* SrAuAs in P-6m2: r2SCAN meta-GGA formation energy from the elements -1.04 eV per atom
* Rb$_{2}$Au$_{6}$SnSi in R3m, no. 160: r2SCAN meta-GGA (remark: doubtful: the gap is so narrow that the bands may be crossed or inverted) calculated min. direct gap 0.138 eV